DFT results

[r²SCAN] TaMn2Al [#225]: density of states within about 0.2 eV of the Fermi level = 0.681 states/eV per atom, mean Fermi velocity = 2.496 10⁵ m/s, spin polarisation near the Fermi level = -99.84 %, largest spin moment on one atom = 1.304 μB
[LDA] CrMoN2 [P-6m2], on the lattice of TiMoN2: density of states within about 0.2 eV of the Fermi level = 0.756 states/eV per atom, mean Fermi velocity = 2.476 10⁵ m/s, spin polarisation near the Fermi level = 39.38 %, largest spin moment on one atom = 0.916 μB
[GGA-PBEsol] CuO, 2D sheet: density of states within about 0.2 eV of the Fermi level = 0.437 states/eV per atom
[GGA-PBE] InGa3P2Sb2 [#160]: density of states within about 0.2 eV of the Fermi level = 0.043 states/eV per atom
[r²SCAN] InAu2Sb3 [P3m1], at 1.5 GPa: density of states within about 0.2 eV of the Fermi level = 0.469 states/eV per atom
[WC] BiNb2SbS4 [#164]: density of states within about 0.2 eV of the Fermi level = 0.250 states/eV per atom
[WC] Mo2N [R-3m]: density of states within about 0.2 eV of the Fermi level = 0.559 states/eV per atom, mean Fermi velocity = 4.171 10⁵ m/s
[GGA-PBEsol] Mn2Fe2CoNi3 [P4mm], at 5 GPa: density of states within about 0.2 eV of the Fermi level = 1.195 states/eV per atom, largest spin moment on one atom = 2.307 μB
[PBE+D3(BJ)] WReS2Te2 [P-6m2]: density of states within about 0.2 eV of the Fermi level = 0.334 states/eV per atom
[WC] PtNiGe2 [#31], biaxial ε∥ = +0.5%, (001) plane: density of states within about 0.2 eV of the Fermi level = 0.316 states/eV per atom, energy relative to the unstrained cell = 0.316 meV/atom, mean in-plane stress, positive in tension = 0.907 GPa
[LDA] TiNiGe2 [Pmn21], -1.5% biaxial strain in the (001) plane: density of states within about 0.2 eV of the Fermi level = 0.388 states/eV per atom, energy relative to the unstrained cell = 5.108 meV/atom, mean in-plane stress, positive in tension = -4.229 GPa
[GGA-PBEsol] Re2SSe3 [P3m1]: density of states within about 0.2 eV of the Fermi level = 0.710 states/eV per atom